Simulation summary

Formula	Space group	Method	Density [g/cm³]	Energy above competing phases [meV/atom]	Cohesive energy [eV/atom]
Cs3K2SnP3	P21/c	r2SCAN+rVV10	3.82	18	2.54